| Compound | Symmetry | System | Method | Calculated band-gap energy [eV] |
|---|---|---|---|---|
| Zr5AgSb3 | P63/mcm | +1.6% uniaxial strain along [11-20], other dimensions held | PBE | 0.0 |
| W2MoO9 | No. 65 | at 5 GPa | PBE0@PBE | 2.5 |
| Ti3Al5 | No. 47 | +1.5% biaxial strain parallel to (001) | PBE | 0.0 |
| SiGe2N4 | No. 11 | - | PBEsol | 2.9 |